Al$_4$HgIn$_3$Zn$_4$ (I4mm, tetragonal) was studied in optPBE-vdW (remark: doubtful), where its DOS within ~0.4 eV of E$_F$ equals 0.353 states/eV per atom.

AuAg$_2$Pd$_6$Mg$_3$ (C2/m, monoclinic) (ε$_{biax}$ = -0.8% in the (001) plane) was studied in DFT-PBEsol, where its DOS within ~0.4 eV of E$_F$ equals 0.424 states/eV per atom, its strain energy equals 1.736 meV/atom and its direction-averaged in-plane stress σ$_{ip}$ (positive for tension) equals -2.249 GPa.

SnAgAu (Imm2, orthorhombic) was studied in DFT-r2SCAN, where its DOS within ~0.4 eV of E$_F$ equals 0.347 states/eV per atom, its Drude plasma energy ħω_p averaged over directions equals 7.020 eV and its (ρλ)_avg over directions equals 11.12 10⁻¹⁶ Ω m².

Pt$_3$Ir$_6$Zr$_2$Hf (C2/m, monoclinic) was studied in SCAN+rVV10, where its DOS within ~0.4 eV of E$_F$ equals 0.395 states/eV per atom and its mixing enthalpy with respect to P4/mmm ZrIr$_2$Pt and P4/mmm HfIr$_2$Pt equals 0.852 meV/atom.

WMo$_2$Cr$_3$B$_6$ (C2, monoclinic) (keeping the Ta$_3$Mo$_2$WB$_6$ lattice) was studied in DFT-r2SCAN, where its DOS within ~0.4 eV of E$_F$ equals 0.679 states/eV per atom.

Mn$_3$V$_6$TiHf$_2$ (Immm, orthorhombic) was studied in r2SCAN+rVV10, where its DOS within ~0.4 eV of E$_F$ equals 0.968 states/eV per atom and its mixing enthalpy with respect to Immm TiV$_2$Mn and Immm HfV$_2$Mn equals 4.086 meV/atom.

EuLaBa$_{10}$ (I4/mmm, tetragonal) was studied in DFT-PBEsol, where its DOS within ~0.4 eV of E$_F$ equals 1.826 states/eV per atom, its electron spin polarization in an energy window around E$_F$ equals 19.53 % and its largest local magnetic moment (spin contribution) equals 7.094 μ_B.

Within DFT-HSE06, Sc$_3$In$_2$P$_3$N$_2$ (C2/m, monoclinic) is found to have a DOS within ~0.4 eV of E$_F$ of 0.115 states/eV per atom.

Within DFT-r2SCAN, SnGeSi4 (P3m1) (-0.8% uniaxial strain along [0001]) is found to have a DOS within ~0.4 eV of E$_F$ of 0.062 states/eV per atom, a strain energy of 0.716 meV/atom and a σ$_{uniaxial}$ (tensile > 0) of -1.281 GPa.

Within HSE06+D3(BJ), Mo$_2$WTaS$_8$ (P3m1, trigonal) (+1.5% biaxial strain in (0001), no Poisson relaxation) is found to have a DOS within ~0.4 eV of E$_F$ of 0.150 states/eV per atom, a strain energy of 7.637 meV/atom and a direction-averaged in-plane stress σ$_{ip}$ (positive for tension) of 4.670 GPa.

Si$_3$C (P3m1, trigonal) (at 12 gigapascals) was studied in DFT (LDA), where its DOS within ~0.4 eV of E$_F$ equals 0.315 states/eV per atom.

Ga$_2$GeSb$_2$Te$_7$ (P-3m1, trigonal) (keeping the Sc$_2$GeSb$_2$Te$_7$ lattice) was studied in r2SCAN+rVV10 (remark: doubtful), where its DOS within ~0.4 eV of E$_F$ equals 0.298 states/eV per atom.

Within BEEF-vdW, Ta3NbAs4S4 (Pm) is found to have a DOS within ~0.4 eV of E$_F$ of 0.662 states/eV per atom.

Within BLYP+SOC, Sn$_4$GaZnMn$_6$ (P6/mmm, hexagonal) is found to have a DOS within ~0.4 eV of E$_F$ of 0.962 states/eV per atom, a largest local magnetic moment (spin contribution) of 2.305 μ_B and a largest magnitude of the atomic orbital moment μ$_L$ of 0.020 μ_B.

Within DFT-PBEsol, Zr3CuAu2Ga3Sn3 (P-1) is found to have a DOS within ~0.4 eV of E$_F$ of 0.406 states/eV per atom.

Co$_3$MnSe$_4$ (P-43m, cubic) was studied in PBEsol+SOC (remark: doubtful), where its DOS within ~0.4 eV of E$_F$ equals 1.071 states/eV per atom, its largest local magnetic moment (spin contribution) equals 2.650 μ_B and its largest magnitude of the atomic orbital moment μ$_L$ equals 0.170 μ_B.